Calculated properties

At the HSE06-D3(BJ)//r²SCAN+rVV10 level, the reaction Ga(CH3)* + 2 F* → Ga vacancy + GaF2(CH3)(g) at a top Ga atom (originally bonded to 5 F) on GaF₃ (amorphous) (1.39 nm² surface cell) (remark: not checked against measurements; one site of one small amorphous model) shows a desorption energy of the etch product of 2.95 eV.
At the r²SCAN-D4//ωB97X-D3(BJ) level, gaseous TiCl(NMe2) (name: chloro(dimethylamido)titanium) (remark: not checked against measurements; a ground state's spin is unsure) shows an adiabatic electron affinity of 0.53 eV and an anion vertical detachment energy of 0.62 eV.
According to transition-state theory on rev-vdW-DF2//r²SCAN+rVV10, the reaction MoH(C5H5)2* + H2 → MoH2(C5H5)2* + H* (with that H on an atom that held the fragment) on amorphous SiO2 with 4.1 OH per nm², carrying the product of O-H* + MoCp2H2 → O-MoH(C5H5)2* + H2 (1.45 nm² supercell, gas pressure 10 Pa) (remark: not checked against measurements; a by-product's leaving isn't counted; a product has no bond to the surface, and might desorb; an approximate top, which may be no true saddle; one patch of a glass that a learned potential made; other bonds change too; the precursor's own reaction is doubtful; the product can fall back, so it assumes a further step that takes 1 s; the slab has a lower form) has a log10 of the net rate per site in s⁻¹, ignoring competing reactions (150 °C) of -10.1, a log10 of the net rate per site in s⁻¹, ignoring competing reactions (250 °C) of -9.5, a log10 of the net rate per site in s⁻¹, ignoring competing reactions (350 °C) of -9.7 and a log10 of the net rate per site in s⁻¹, ignoring competing reactions (450 °C) of -9.9.
According to r²SCAN, an O atom (bonded to 2 In and 1 Zn; 3.96 Å from the defect) at interstitial H (charge -1; as H on metal; nearest metals Ga at 1.5 Å, Ga at 2.5 Å, Zn at 2.8 Å, Ga at 3.3 Å and Ga at 3.4 Å) in amorphous InGaZnO4 of low density (5.53 g/cm³) (remark: not checked against measurements; a learned potential made the glass; usually not the lowest form at this charge; includes a lasting rearrangement of the glass; without the cell's charged background, about 0.2 eV higher per unit of positive charge; with the core hole its sign may differ) has an initial-state O 1s binding-energy shift (relative to its element's mean in the defect-free film) of -0.15 eV and an initial-state O 1s binding-energy shift (relative to the same atom without the defect) of 0.02 eV.